First-principles data

1. LaAuAsO (P4/nmm), 197Au Mössbauer spectrum: DFT (r2SCAN) Au quadrupole splitting 0.24 mm/s, zz component of the Au electric-field-gradient tensor in its principal axis system 2.25 ×10²¹ V/m², asymmetry parameter η of the Au EFG tensor 0.00
2. monoclinic MgCoMn3O8 (Cm, #8): hybrid DFT (HSE06) highest Mn on-site moment magnitude within atom-centered spheres 2.65 μB, highest Co on-site moment magnitude within atom-centered spheres 2.60 μB
3. orthorhombic TiAuGaAl (Pmmm, #47), 197Au nuclear gamma resonance (NGR) spectrum: DFT (r2SCAN) Au quadrupole splitting 2.17 mm/s, zz component of the Au electric-field-gradient tensor in its principal axis system 19.9 ×10²¹ V/m², asymmetry parameter η of the Au EFG tensor 0.42
4. hexagonal Ba3InB9O18 (P63/m, #176), negative charge carriers (e⁻): r2SCAN + spin-orbit coupling thermopower at 900 K for a doping level of 1e+21 cm⁻³ -32 μV K⁻¹
5. B1 lanthanum phosphide, substitutional Si on the P site, in the growth regime where the defect forms most readily: r2SCAN+rVV10 with HSE06 band edges E_form at the VBM (q = +1) 1.10 eV
6. MnPt3 (I4/mmm): r2SCAN + spin-orbit coupling MAE per unit volume 7.48 MJ/m³, MAE 2.8 meV per magnetic atom
7. hexagonal Ba5Bi3 (P63/mcm, #193): r2SCAN+rVV10 electron DOS mass m_de 0.81 m0, conduction band effective density of states N_c at 300 K 1.8e+19 cm^-3, energy offset of the next same-spin conduction band 0.00 eV, hole eff. mass 2.0 m0, m_h* (DOS) 1.9 m0, effective density of states for holes at T = 300 K 6.6e+19 cm^-3
8. monoclinic Cs2PrBiS4 (P2/m, #10): hybrid DFT (HSE06) (remark: 4f levels left out) calculated electronic band gap E_g with SOC included 2.12 eV, calculated smallest direct gap including spin–orbit coupling (SOC) 2.39 eV
9. orthorhombic Sr3In4Pb (Cmcm, #63), hole-type charge carriers: r2SCAN + spin-orbit coupling (remark: The undoped crystal's own electrons and holes change the coefficient by 10 μV/K or more up to 10²⁰ per cm³ at 300 K, up to 10²¹ at 600 K and up to 10²¹ at 900 K, and the second set's often at heavier doping and lower temperature too. Those values hang on the overlap, and on giving electrons and holes the same relaxation time. r2SCAN can close a real gap. HSE06 gives these bands no gap) thermopower at 600 K for a doping level of 1e+18 cm⁻³ 2 μV K⁻¹, thermopower at 600 K for a doping level of 1e+19 cm⁻³ 2 μV K⁻¹, thermopower at 600 K for a doping level of 1e+20 cm⁻³ 5 μV K⁻¹
10. 2D heterostructure BiTeBr/In2Se3-down: r2SCAN+rVV10 (remark: unreliable, as it has next to no gap) interface dipole barrier 0.009 eV
11. trigonal CaIrTeO6 (P-31c, #163): DFT (r2SCAN) absolute value of the nuclear quadrupole coupling constant of iridium 582 MHz, highest ν_NQR(Ir) 292 MHz
12. hexagonal Ca3AuSn3Bi2 (P-62m, #189): r2SCAN+rVV10 absolute value of the nuclear quadrupole coupling constant of gold 81.5 MHz, highest ν_NQR(Au) 40.8 MHz
13. trigonal AuAsTeO6 (P-31c, #163), 197Au nuclear gamma resonance (NGR) spectrum: DFT (r2SCAN) Au quadrupole splitting -0.79 mm/s, zz component of the Au electric-field-gradient tensor in its principal axis system -7.41 ×10²¹ V/m², asymmetry parameter η of the Au EFG tensor 0.00
14. trigonal BaMgAu2Ga2 (P-3m1, #164), 197Au nuclear gamma resonance (NGR) spectrum: DFT (r2SCAN) Au quadrupole splitting 1.14 mm/s, zz component of the Au electric-field-gradient tensor in its principal axis system 10.7 ×10²¹ V/m², asymmetry parameter η of the Au EFG tensor 0.00
15. rhombohedral CaLa4Y2 (R-3m, #166): DFT (r2SCAN) zz component of the Ca electric-field-gradient tensor in its principal axis system -0.60 ×10²¹ V/m², asymmetry parameter η of the Ca EFG tensor 0.00, absolute value of the nuclear quadrupole coupling constant of calcium 0.596 MHz, highest ν_NQR(Ca) 0.128 MHz, zz component of the Y electric-field-gradient tensor in its principal axis system 3.83 ×10²¹ V/m², asymmetry parameter η of the Y EFG tensor 0.00
16. orthorhombic Cr2Ni6Ir (Fmmm, #69): DFT (r2SCAN) zz component of the Ir electric-field-gradient tensor in its principal axis system -9.45 ×10²¹ V/m², asymmetry parameter η of the Ir EFG tensor 0.00